Computed values

compound; space group; system; theory; remark; result
amorphous SiO2 on amorphous InGaZnO4 (model 2); -; "O vacancy with added H (charge +1; 2.8 Å into the amorphous SiO2 from the interface; nearest its centre are H at 0.0 Å, Si at 1.5 Å and O at 2.5 Å) in a stack"; PBEsol on HSE06 geometries; "atoms' shifts narrowly missed their lab check; one small model of the interface; atoms move off their sites"; "initial-state Si 2p binding-energy shift caused by the defect (one atom 1.5 Å from the defect's centre) 0.90 eV; initial-state O 1s binding-energy shift caused by the defect (one atom 2.5 Å from the defect's centre, the lower in value of 2 sorts there) 0.79 eV; initial-state O 1s binding-energy shift caused by the defect (one atom 2.5 Å from the defect's centre, the higher in value of 2 sorts there) 1.25 eV; initial-state O 1s binding-energy shift caused by the defect (one atom 2.6 Å from the defect's centre, the lower in value of 2 sorts there) 0.48 eV; initial-state O 1s binding-energy shift caused by the defect (one atom 2.6 Å from the defect's centre, the higher in value of 2 sorts there) 0.81 eV; initial-state O 1s binding-energy shift caused by the defect (one atom 2.7 Å from the defect's centre) 0.88 eV"
IGZO; No. 10; F_{i}-Al_{Ga} pair, Ga and Zn ordered in rows, charge 0, spin 1/2, about C1 symmetry, nucleus: O with 1 Ga at 1.83 Å, 1 Al at 2.07 Å and 1 Zn at 2.20 Å, with the most spin; HSE06; -; "principal ¹⁷O hyperfine value (smallest in size) 65.1 MHz; principal ¹⁷O hyperfine value (middle in size) 65.4 MHz; principal ¹⁷O hyperfine value (largest in size) -268 MHz; core-polarization part of the isotropic ¹⁷O hyperfine coupling 95.4 MHz"
a free-standing (101) film of 5 cation layers cut from tetragonal (P42/nmc) Hf0.5Zr0.5O2; -; indexed on a 3.6 × 3.6 × 5.2 Å cell, Hf and Zr in alternate planes, with 1 HF taken up on each face per 45 Å² cell; PBEsol on r2SCAN+rVV10 geometries; "not checked against measurements; sensitive to the arrangement of H"; magnitude of the difference between its faces' vacuum levels 0.08 eV
interstitial H in the near-interface region of the Al2O3/GaN(0001) system; -; interface 1: amorphous Al2O3 on the (0001) Ga-terminated face of GaN, site 5.1 Å into the Al2O3, bonded to 1 O at q = +1, to 1 Al at q = -1; r2SCAN; "one site in one model; includes a wider rearrangement of the stack; the H stays a proton, with its electrons on the stack's own atoms; the same calculation in HSE06 missed its lab check"; effective correlation energy U (charge 0) -3.73 eV